Calculated properties

Task: estimate the r2SCAN meta-GGA result for ordered Sr0.5Ca0.5CuF4 (I-4).
Answer: lattice parameter a 5.539 Å and c 10.55 Å

Q: What does DFT (PBEsol) give for the Lu(Pt) defect in Pt (I4/mmm) (1 out of 36)?
A: The ΔE_sub is -3.80 eV.

Q: What does DFT-LDA give for the Ga(Al) defect in ordered K0.5Na0.5AlSi (P4mm) (1 out of 16)?
A: The calculated HOMO-LUMO gap is 0.000 eV.

Task: estimate the DFT (PBEsol) result for the Al(Ta) defect in M-type TaLuO4 (C2/c) (1 out of 4).
Answer: ΔE_sub 5.39 eV

Q: What does r2SCAN meta-GGA give for CsCNSe(010) surface (Pnma) (15.9 Å thick)?
A: The surface energy γ is 0.12 J/m^2.

Task: estimate the r2SCAN meta-GGA result for Ag substituting for Ni in RuPt2NiAl4 (I4/mmm) (1 in 4).
Answer: ΔE_sub 1.23 eV

Q: What does DFT (PBEsol) give for the Al(Au)^{0} defect (5-fold site) in Al4Au3IrLa2 (P-4m2) (30-site supercell)?
A: The D(E) averaged from about 0.4 eV below to about 0.4 eV above EF is 0.561 states/eV per atom.

Q: What does r²SCAN+rVV10 give for the (010) surface of K2BC3N3 (Fdd2) (10.0 Å film)?
A: The ionization potential (IP) is 3.90 eV.

Q: What does r2SCAN meta-GGA give for a sheet of PdCo2Ta4Se12?
A: The work function is 5.23 eV.

Task: estimate the HSE06+D3(BJ) result for the V(Hf)^{0} defect (site 2 of 3) in ordered Hf0.75Zr0.25SSe (P2/m) (24-site supercell).
Answer: calculated width of the largest electronic gap close to EF 1.456 eV and calculated HOMO-LUMO gap 1.456 eV

Task: estimate the r²SCAN+SOC result for ordered BaAgCuSe0.5S1.5 (Cm) (remark: doubtful).
Answer: average electron effective mass 0.51 mₑ

Task: estimate the r2SCAN meta-GGA result for BiInAu2Ba (I-4m2).
Answer: D(E) averaged from about 0.4 eV below to about 0.4 eV above EF 0.445 states/eV per atom